DFT results

Task: estimate the r²SCAN result for rhombohedral Ag2Ca4Ga (R-3m, #166).
Answer: lattice constant a 5.190 Å, lattice parameter c 25.21 Å, volumetric mass density 3.776 g cm⁻³, mean nearest-neighbour distance 3.120 Å and min. internuclear distance 3.108 Å

Task: estimate the r²SCAN result for an indium-on-molybdenum substitution in tetragonal MoNTa (P4/nmm, #129) (1 in 8).
Answer: lattice constant a 3.066 Å, lattice parameter c 7.997 Å, mean separation between the doped site and its nearest neighbour (NN) 2.467 Å and change in cell volume per atom 1.574 %

Q: What does r²SCAN give for Hf substituting for Zr (site 1 of 2) in Zr3N2 (C2/m) (1 in 21)?
A: The lattice constant a is 5.569 Å, the lattice parameter b is 9.910 Å, the lattice parameter c is 3.273 Å, the mean dopant–neighbour distance over the 4 closest atoms is 2.268 Å and the change in cell volume per atom is -0.248 %.

Experiment gives Y (P63/mmc) a = 3.647, c = 5.731 Å (α) and a density of 4.47 g/cm³ (hcp, 293 K).
Q: What does GGA-PBEsol give for hexagonal close-packed Y?
A: The lattice constant a is 3.598 Å, the lattice parameter c is 5.594 Å, the volumetric mass density is 4.707 g cm⁻³, the mean nearest-neighbour distance is 3.484 Å and the average distance between Y and its 12 nearest neighbours is 3.541 Å.

Q: What does r²SCAN give for rhombohedral Mo4TaTiW2 (R-3m, #166)?
A: The lattice constant a is 4.486 Å and the lattice parameter c is 43.80 Å.

Task: estimate the r²SCAN result for a cadmium-on-niobium substitution in monoclinic Ba2LaNbO6 (C2/m, #12) (1 in 4).
Answer: lattice constant a 10.55 Å, lattice parameter b 6.106 Å, lattice parameter c 6.181 Å and change in cell volume per atom 0.394 %

Task: estimate the r²SCAN result for a silicon-on-germanium substitution (4-fold site) in orthorhombic Ca2CuGe3Ir4 (C222, #21) (1 in 9).
Answer: lattice constant a 5.885 Å, lattice parameter b 5.887 Å, lattice parameter c 10.14 Å, mean dopant–neighbour distance over the 4 closest atoms 2.405 Å and change in cell volume per atom -0.537 %

Task: estimate the rev-vdW-DF2 result for triclinic MnRhSe4 (P-1, #2).
Answer: lattice constant a 3.606 Å, lattice parameter b 6.170 Å, lattice parameter c 6.366 Å, volumetric mass density 6.679 g cm⁻³, mean nearest-neighbour distance 2.471 Å and average distance between Rh and its 6 nearest neighbours 2.495 Å

Q: What does r²SCAN give for monoclinic C6Mo2Ti3W (C2/m, #12)?
A: The lattice constant a is 10.23 Å, the lattice parameter b is 3.055 Å, the lattice parameter c is 8.666 Å, the volumetric mass density is 8.040 g cm⁻³, the mean nearest-neighbour distance is 2.150 Å and the β angle of the conventional unit cell is 115.6 degrees.

Q: What does r²SCAN give for a scandium-on-niobium substitution in rhombohedral Cr3FeNb2 (R-3m, #166) (1 in 8)?
A: The lattice constant a is 4.813 Å, the lattice parameter c is 12.39 Å, the mean dopant–neighbour distance over the 16 closest atoms is 2.912 Å and the change in cell volume per atom is 0.517 %.

Q: What does r²SCAN give for PtAu2Zn (P4mm)?
A: The lattice constant a is 2.891 Å and the lattice parameter c is 7.609 Å.

Task: estimate the r²SCAN result for a sulfur-on-oxygen substitution (site 3 of 3) in monoclinic FeKO6Ti2 (C2/c, #15) (1 in 24) (remark: not the ground state).
Answer: lattice constant a 9.465 Å, lattice parameter b 11.58 Å, lattice parameter c 6.197 Å, mean dopant–neighbour distance over the 2 closest atoms 2.267 Å and change in cell volume per atom 3.378 %